DFT results

| formula | symmetry | case | theory | remark | result |
|---|---|---|---|---|---|
| CrB-type NiB | - | substitutional oxygen impurity at the boron site (OB), 1 in every 12 substituted | DFT (LDA) | doubtful: it includes the strain energy of another functional's geometry | substitution energy E_sub 0.6 eV |
| Ni6SiSb | P4/mmm, #123 | substitutional tin impurity at the silicon site (SnSi), 1 in every 4 substituted | rMS-RPBEl | - | electronic density of states near the Fermi level (within about 0.4 eV) 0.661 states/eV per atom |
| BaLaAu4 | I-4m2, #119 | (100) face, 6.3 Å thick film | hybrid DFT (HSE06) | - | calculated bandgap energy 0.0 eV |
| Cr2TeO6 | - | (001) slab, ~9 Å thick | rMGGAC | - | EA 6.0 eV |
| Pt4S2Se3Te3 | Cm, #8 | 2D slab, 1 monolayer | HSE06+D3(BJ) | doubtful: this k-mesh is coarse for a metal | EA 4.0 eV |
| kesterite Cu2ZnSnS4 | - | substitutional silicon impurity at the zinc site (SiZn), 1 in every 4 substituted | DFT (r2SCAN) | - | lattice parameter a 5.447 Å; c 10.83 Å; ⟨d⟩ from the doped site to its 4 NNs 2.175 Å; ΔV/V (per-atom volumes) 1.307 % |
| NbRhCo4 | F-43m, #216 | - | DFT (r2SCAN) | - | lattice parameter a 6.673 Å |
| La4LuScO9 | Cm, #8 | - | RS-DDH | - | calculated largest spacing between adjacent energy levels near the Fermi level 5.809 eV; calculated HOMO-LUMO energy gap ΔE_HL 5.809 eV |
| Na2Li3SbO5 | Cm, #8 | - | AM05 | doubtful: it includes the strain energy of another functional's geometry | formation energy from the elements -1.6 eV atom⁻¹ |
| SrCaZn2Sn2 | P3m1, #156 | substitutional barium impurity at the strontium site (BaSr), 1 in every 4 substituted | DFT-PBEsol | - | substitution energy E_sub 0.1 eV |
| rhombohedral ScCuO2 | - | (11-20) face, 8.0 Å thick film | DFT (LDA) | - | ionization potential 4.6 eV |
| Ca2Ga3Al | Cm, #8 | (010) face, 9.0 Å thick film | HSEsol | - | calculated bandgap energy 0.0 eV |
| ZrMnPt2 | I-4m2 | (100) surface, 3.9 Å film | DFT (r2SCAN) | doubtful: it includes the strain energy of another functional's geometry | surface energy γ 1.8 J/m^2 |
| VCu5Al2 | Pmmm, #47 | neutral aluminum on the copper site (Al_{Cu}) (next to 8 Cu), supercell size: 32 atoms | DFT (LDA) | - | electronic density of states near the Fermi level (within about 0.4 eV) 0.479 states/eV per atom; net spin magnetisation per cell 0.006 Bohr magnetons; maximum local spin moment 0.947 Bohr magnetons |
| Rh4Ni3Ag | P-4m2, #115 | - | DFT-PBEsol | - | calculated bandgap energy 0.0 eV |
| CuAu-type NbIr | - | (101) face, 9.1 Å thick film | DFT (r2SCAN) | doubtful: the cells may differ in a second way, such as a distortion that only some of them made, so their differences needn't come from the stated change | electronic density of states near the Fermi level (within about 0.2 eV) 0.833 states/eV per atom |
| HfZrBi | Pnma, #62 | - | SevenNet-l3i5 (machine-learned potential) | - | bulk elastic modulus 97 GPa |
| AgCu2 | P3112 | - | mBEEF | - | electronic density of states near the Fermi level (within about 0.2 eV) 0.238 states/eV per atom |
| Ba2ZrTiO6 | Fm-3m | neutral Zr-on-Ba antisite, 30-atom cell | DFT-PBEsol | doubtful: the moment doesn't fit the electron count, so bands are partly filled on this k-mesh | net spin magnetisation per cell 1.859 Bohr magnetons; maximum local spin moment 0.358 Bohr magnetons |
| CaSn2Te3 | Immm, #71 | - | PET-OMat-S (machine-learned potential) | - | formation energy from the elements -0.7 eV atom⁻¹ |
| Hg3SeTe2 | P3m1 | neutral Te vacancy (site 1 of 4), 36-atom cell, from the pure elements | SevenNet-0 (machine-learned potential) | doubtful: the cell, or its vacuum, may be too small for this result | E_form 1.0 eV |
| RuRh2 | I4/mmm, #139 | (001) face, 11.3 Å thick film | hybrid DFT (HSE06) | - | calculated bandgap energy 0.0 eV |
| Ti3Ir | Fm-3m, #225 | neutral missing iridium atom (VIr), supercell size: 32 atoms | DFT (r2SCAN) | - | electronic density of states near the Fermi level (within about 0.4 eV) 1.243 states/eV per atom |
| Ga2Al2BAs5 | R3m, #160 | neutral boron on the gallium site (BGa) (site 1 of 2), supercell size: 40 atoms | DFT (r2SCAN) | - | mean radial shift ⟨Δr⟩ of the defect's first neighbours (negative if inward) -0.249 Å; largest atomic shift in the host crystal 0.301 Å |